Simulation summary

PBEsol on HSE06 bands with spin–orbit coupling run on orthorhombic ordered Sc0.75In0.25N (Cmmm), biaxially strained by +4.5% in the (001) plane (remark: doubtful) finished: electron mobility at 300 K (mean over directions) = 247.3 cm²/(V s), electron mobility at 300 K (in the strained plane, on average) = 198.9 cm²/(V s), electron mobility at 300 K (normal to the strained plane) = 344.2 cm²/(V s), hole mobility at 300 K (mean over directions) = 145.9 cm²/(V s), hole mobility at 300 K (in the strained plane, on average) = 73.44 cm²/(V s), hole mobility at 300 K (normal to the strained plane) = 290.9 cm²/(V s)
PBEsol run on monoclinic Hf2ZrS6 (Cm) (remark: doubtful) finished: static dielectric constant = 36.8
PBEsol run on cubic La4Pd3PtBi4 (P-43m) (remark: without LO-TO splitting) finished: highest zone-center phonon = 147 cm⁻¹
PET-OMat-S (machine-learned potential) run on trigonal Ca2ScS3 (P-3m1) (remark: without LO-TO splitting) finished: highest zone-center phonon = 307 cm⁻¹
evGW0@r2SCAN run on rhombohedral CuCNSe (R3m), using the CuCNS cell parameters finished: computed band gap = 3.15 eV
PBEsol run on orthorhombic barium pyroarsenate (Ba2As2O7) (Imma) (remark: doubtful) finished: mean electronic relative permittivity = 5.333, long-wavelength refractive index (mean over directions) = 2.309
LDA run on tetragonal Ag2CdGeS4 (I-4), biaxially strained by +2.25% in the (001) plane (remark: without LO-TO splitting) finished: highest zone-center phonon = 359 cm⁻¹
PBEsol run on monoclinic GaSc2AlN4 (Cm) finished: mean electronic relative permittivity = 8.685, long-wavelength refractive index (mean over directions) = 2.947
PBEsol run on trigonal ordered AlP0.875As0.125 (P3m1) finished: bulk modulus = 85 GPa
HSE06 run on Ni2B (I4/mcm), at 8 GPa finished: density of states within about 0.2 eV of the Fermi level = 0.368 states/eV per atom
PET-OMat-S (machine-learned potential) run on Hf4NbMoC6 (C2/m) finished: lowest optical phonon at the zone centre (negative if imaginary) = 97.67 cm⁻¹
optB86b-vdW run on rhombohedral In3GaSe3S (R3m), +4.5% shear, axes [1-100] and [0001] finished: computed band gap = 0.31 eV